Computed values

Within DFT (PBEsol), a neutral Co vacancy in BaCoTaO5 [C2/c] (32-atom cell) is found to have a density of states N(E) averaged over approximately E_F ± 0.4 eV of 0.180 states/eV per atom, a spin polarization near the Fermi level of 5.95 %, a total spin moment m_s of the cell of 15 μB and a maximum spin magnetic moment on a single atom of 2.907 μB.
In₃Se₂S₂ [C2/m, #12] was studied in TASK, where its density of states N(E) averaged over approximately E_F ± 0.2 eV equals 0.173 states/eV per atom.
NaO₂Br (010) [P2₁/c, #14] (17.0 Å thick film) was studied in r2SCAN+SOC (remark: doubtful: it includes the strain energy of another functional's geometry), where its E_surf equals 0.18 J/m².
Within DFT-LDA, the (100) surface of LiMgBN2 [I-4m2] (7.6 Å film) is found to have an ionization potential (IP) of 5.06 eV.
Pb_Ga (site 5 of 7) in Ga₇AlTe₄Se₄ [P3m1, #156] (1/21 substitution) was studied in r2SCAN+D3(BJ), where its energy of substitution equals 1.68 eV.
Within DFT (PBEsol), Ca₃Ag₂ (100) [P4/mbm, #127] (8.0 Å thick film) is found to have a vacuum work function of 2.96 eV.
Ga_As× (site 4 of 6) in In₆GaPAs₆ [Imm2, #44] (28-atom supercell, referenced to the pure elements) was studied in TM (remark: doubtful: it includes the strain energy of another functional's geometry), where its E_form equals 1.92 eV.
Within DFT (PBEsol), CaPtGa (112̄0) [P6̄m2, #187] (6.4 Å thick film) is found to have a density of states N(E) averaged over approximately E_F ± 0.2 eV of 0.744 states/eV per atom.
The (11-20) surface of YScCu2Ga2 [P-3m1] (6.4 Å film) was studied in r2SCAN meta-GGA, where its avg. NN distance r_NN equals 2.588 Å, its slab thickness between the outermost nuclei equals 4.461 Å and its minimum distance between any two atoms equals 2.425 Å.
CaIr₂B₂ (010) [Fddd, #70] (9.2 Å thick film) was studied in r2SCAN meta-GGA, where its E_surf equals 2.02 J/m².
Within r2SCAN meta-GGA, Ti_Sc (site 2 of 2) in Sc₂InAl₂N₅ [I4mm, #107] (1/10 substitution) (remark: doubtful: the cells may differ in a second way, such as a distortion that only some of them made, so their differences needn't come from the stated change) is found to have a lattice parameter a of 3.131 Å, a unit cell dimension c of 21.82 Å, a doped-site bond distance d_avg, averaged over the 6 nearest neighbours of 2.224 Å and an atomic volume change ΔΩ/Ω_0 of 0.705 %.
Within r2SCAN meta-GGA, Sc₂Co₃Ga [R3̄m, #166] (remark: doubtful: a missing or small moment may come from starting with too little spin, or none) is found to have a density of states N(E) averaged over approximately E_F ± 0.4 eV of 1.205 states/eV per atom.
Within HSE06 hybrid DFT, the (110) surface of FePt4 [I4/m] (13.0 Å film) is found to have a density of states N(E) averaged over approximately E_F ± 0.2 eV of 0.458 states/eV per atom, a spin polarization near the Fermi level of -35.19 % and a maximum spin magnetic moment on a single atom of 3.767 μB.
Within RS-DDH, ZrTiGe₂O₈ [Cmm2, #35] is found to have a computed max. energy gap near E_F of 3.898 eV and a computed E_gap (HOMO-LUMO) of 3.898 eV.
Within r2SCAN meta-GGA, In_Al× (next to 11 Al and 1 In) in InAl₈ [I4/mmm, #139] (27-atom supercell) (remark: doubtful) is found to have a density of states N(E) averaged over approximately E_F ± 0.4 eV of 0.413 states/eV per atom.
Within HSE06+D3(BJ), Ti₂Mo₃S₁₀ [Cm, #8] is found to have a density of states N(E) averaged over approximately E_F ± 0.4 eV of 0.222 states/eV per atom.
Within r2SCAN+SOC, Y₂AuAg₃ (110) [P4mm, #99] (10.4 Å thick film) (remark: doubtful: it includes the strain energy of another functional's geometry) is found to have an E_surf of 1.03 J/m².
Within Stillinger-Weber (force field), Cd₂Hg₈Se₃STe₆ [Pm, #6] is found to have a shear modulus (VRH average) of 17.20 GPa, a Young's modulus (Voigt–Reuss–Hill average) of 45.97 GPa, a highest Γ-point phonon frequency of the simulation cell of 315.1 cm-1, a mixing energy relative to CdHg₄Se₂Te₃ and CdHg₄S₂Te₃ in the R3m structure of 0.075 meV/atom, an isotropic Poisson ratio (VRH) of 0.337 and a longitudinal wave speed c_L in a polycrystal of 3.020 km s⁻¹.
Within r2SCAN meta-GGA, CaRuCuSi₂ (100) [I4̄m2, #119] (8.0 Å thick film) is found to have an avg. NN distance r_NN of 2.459 Å, a slab thickness between the outermost nuclei of 6.420 Å and a minimum distance between any two atoms of 2.304 Å.
Within HSE06 hybrid DFT, Teᵢ× in Cd₄HgZnTe₆ [R3, #146] (24-atom supercell) is found to have a computed max. energy gap near E_F of 0.873 eV and a computed E_gap (HOMO-LUMO) of 0.873 eV.
A sheet of SnZnSSe [R3m, #160] (1-layer) was studied in rev-vdW-DF2 (remark: doubtful), where its ionization potential (IP) equals 5.86 eV.
Within r2SCAN meta-GGA, Ti₂RuNi₂Al₅ (101) [P4/mmm, #123] (8.6 Å thick film) is found to have a computed energy gap of 0.00 eV.
Cu substituting for Zn in AgZn2Ga [P4/mmm] (1 in 16) was studied in DFT-LDA (remark: doubtful: the k-mesh, or the interpolation on it, may be too coarse), where its density of states N(E) averaged over approximately E_F ± 0.4 eV equals 0.257 states/eV per atom.
Within r2SCAN meta-GGA, In_Sb× (site 7 of 7) in InGa₆Sb₇ [P1, #1] (28-atom supercell, referenced to the pure elements) (remark: doubtful) is found to have an E_form of 1.40 eV.
Within HSE06 hybrid DFT, Si_Al (site 3 of 5) in Ba₂Al₇Ge [P4̄m2, #115] (1/28 substitution) is found to have a density of states N(E) averaged over approximately E_F ± 0.4 eV of 0.220 states/eV per atom.
Within AM05, Zr₂Ti₂MoC₄ [Cm, #8] (remark: doubtful: it includes the strain energy of another functional's geometry) is found to have an enthalpy of formation of -0.66 eV per atom.
Cd_B (4-fold site) in MgB₄ [Pnma, #62] (1/32 substitution) was studied in MACE-MPA-0 (machine-learned potential), where its energy of substitution equals 4.24 eV.
CoNi₅ [P4/mmm, #123] was studied in DFT-LDA, where its density of states N(E) averaged over approximately E_F ± 0.2 eV equals 1.415 states/eV per atom, its spin polarization near the Fermi level equals -75.48 % and its maximum spin magnetic moment on a single atom equals 1.620 μB.
Within DFT (PBEsol), Au₂Ag₃ (100) [Fdd2, #43] (9.7 Å thick film) (remark: doubtful) is found to have a density of states N(E) averaged over approximately E_F ± 0.2 eV of 0.272 states/eV per atom.
Within vdW-DF2, the (10-10) surface of MgScAu2 [P63/mmc] (11.8 Å film) is found to have a computed energy gap of 0.00 eV.
Va_Cd× in CdAs₂ [Pna2₁, #33] (24-atom cell, Cd-rich growth conditions) was studied in PBEsol+D3(BJ) (remark: doubtful: it includes the strain energy of another functional's geometry), where its E_form equals 2.42 eV.
Within SevenNet-l3i5 (machine-learned potential), Va_Pd× in LaPd₂O₄ [I4₁/a, #88] (28-atom supercell, referenced to the pure elements) is found to have an E_form of 2.99 eV.